When L12 Pt3Ti [Pm-3m, No. 221] (+1% [001] uniaxial strain) is calculated with optB88-vdW, the mean Fermi velocity is 2.204 10⁵ m/s, the energy relative to the unstrained cell is 0.944 meV/atom and the uniaxial stress, positive in tension is 2.086 GPa.
We ran SCAN+rVV10 on Ni2PdPt2Ru [P4/mmm, No. 123] (biaxially strained by +2% in the (001) plane, cell otherwise fixed) (remark: doubtful) and found that its magnetic moment is 0.31 μB per atom.
We ran SCAN0 on Al10AsIn2P7Sb4 [Cm, No. 8] and found that its calculated band gap is 1.61 eV.
We ran r²SCAN on EuCo4P3 [P4/mmm] (+1% biaxial strain in the (001) plane) and found that its density of states within about 0.2 eV of the Fermi level is 0.492 states/eV per atom, its spin polarisation near the Fermi level is 19.14 %, its largest spin moment on one atom is 6.783 μB, its energy relative to the unstrained cell is 2.666 meV/atom and its mean in-plane stress, positive in tension is 3.093 GPa.
We ran evGW0@r²SCAN on Ca3CdS4 [Pmmm, No. 47] and found that its onset of strong absorption (10 per μm) is 4.697 eV, its reflectance at 589 nm is 14.96 %, its refractive index at 589 nm is 2.262, its extinction coefficient at 589 nm is 0.000, its refractive index at 193 nm is 2.560 and its extinction coefficient at 193 nm is 0.978.
When AgCu3Te4Ti [I222, No. 23] (under biaxial strain of -1.6% in the (001) plane) is calculated with r²SCAN, the volume is 24.6 Å³ per atom.
We ran PBEsol+DMFT on Sr2MoRhO6 [R-3] and found that its largest lasting moment of a d shell in the paramagnet is 0.666 μB, its largest instantaneous moment of a d shell is 1.627 μB and its mass enhancement of the quasiparticles is 1.716.
When Ga5B3N7P [P3m1] is calculated with HSE06, the density of states within about 0.4 eV of the Fermi level is 0.052 states/eV per atom.
When ZnHgSSe [P3m1] (-1.5% biaxial strain in the (10-10) plane) is calculated with MACE-MPA-0+D3(BJ) (machine-learned potential) (remark: without LO-TO splitting), the highest zone-center phonon is 299 cm⁻¹.
We ran MACE-MPA-0 (machine-learned potential) on V5RhAl2 [P-4m2] (remark: without LO-TO splitting) and found that its highest zone-center phonon is 329 cm⁻¹.
When CHf2Tl MAX phase (+1.5% [0001] uniaxial strain) is calculated with HSE12s, the calculated band gap is 0.00 eV.
When Pt6FeIr [P-3m1] is calculated with r²SCAN, the density of states within about 0.4 eV of the Fermi level is 1.114 states/eV per atom, the spin polarisation near the Fermi level is -16.97 % and the largest spin moment on one atom is 3.521 μB.
When bromoform (CHBr3) [P63, No. 173] (P = 3 GPa) is calculated with HSE06+D3, the volume is 20.5 Å³ per atom.
When GeSiC3 [Imm2] (at 7.5 GPa) is calculated with r²SCAN, the longest distance from Si to its first shell of neighbours is 1.891 Å and the change in volume is -3.195 %.
When Co4Cu3 [I4/mmm, No. 139] is calculated with mBEEF, the density of states within about 0.2 eV of the Fermi level is 0.619 states/eV per atom, the spin polarisation near the Fermi level is -56.63 % and the largest spin moment on one atom is 1.764 μB.
We ran PBEsol+DMFT on CuPdZr2 [P4/mmm, No. 123] (-1% [110] uniaxial strain) and found that its largest lasting moment of a d shell in the paramagnet is 0.023 μB, its largest instantaneous moment of a d shell is 0.816 μB and its mass enhancement of the quasiparticles is 1.005.
When O7Sb2Zn2 [C2/m, No. 12] is calculated with QSGW, the calculated band gap is 5.11 eV.
When MgN2Zr [P3m1, No. 156] is calculated with PBEsol, the bulk modulus is 174 GPa.
In the lab, Co2MnSn (Fm-3m) shows an ordered moment of 3.6 μB (L2_1, for Mn). We ran r²SCAN on Heusler Co2MnSn and found that its density of states within about 0.2 eV of the Fermi level is 0.434 states/eV per atom, its mean Fermi velocity is 4.860 10⁵ m/s, its spin polarisation near the Fermi level is 17.52 %, its largest spin moment on one atom is 3.466 μB and its orbital moment of the most magnetic element is 0.019 μB.
When Ba2CaRuSe6 [I4/m, No. 87] is calculated with HSE06, the largest spin moment on one atom is 0.001 μB.
We ran HSE06 on Ag3AlGa2S6 [P31m, No. 157] (ordering with P31m symmetry, 67% of pairs unlike) and found that its calculated band gap is 2.08 eV.
When CLiNO [R-3, No. 148] is calculated with HSE06+D3(BJ), the calculated band gap is 6.51 eV.
When silver dicyanamide [Pnma, No. 62] (P = 2 GPa) is calculated with r²SCAN (remark: doubtful), the hole mass (harmonic mean over directions) is 1.524 m_e.
When HfSTe [F-43m, No. 216] is calculated with mBEEF, the volume is 28.3 Å³ per atom.
We ran optPBE-vdW on AcRuCoO6 [P-31c] (remark: doubtful: it includes the strain energy of another functional's geometry) and found that its energy relative to the P312 order is -0.194 meV/atom.
We ran PBEsol on Ag8Fe [I4/mmm, No. 139] (remark: not the ground state) and found that its density of states within about 0.2 eV of the Fermi level is 0.705 states/eV per atom, its spin polarisation near the Fermi level is -64.33 % and its largest spin moment on one atom is 3.055 μB.
We ran HSE06 on Cu6Ge [R-3m, No. 166] (remark: doubtful: it includes the strain energy of another functional's geometry) and found that its formation energy is 0.00 eV per atom.
We ran SevenNet-l3i5+D3(BJ) (machine-learned potential) on GaIn6N7 [R3, No. 146] (remark: without LO-TO splitting) and found that its highest zone-center phonon is 577 cm⁻¹.
We ran PBEsol on CaCo7O12 [Im-3] (remark: not the ground state) and found that its formation energy is -1.28 eV per atom.
When yttrium fluoride [Pmmn, No. 59] is calculated with DD-r²SCANH, the calculated band gap is 11.54 eV.
When CaLa5S8 [I-4, No. 82] is calculated with HSE06, the formation energy is -2.39 eV per atom.
When CoFe4Sn2 [R-3m, No. 166] (P = 6 GPa) is calculated with r²SCAN, the volume is 13.6 Å³ per atom.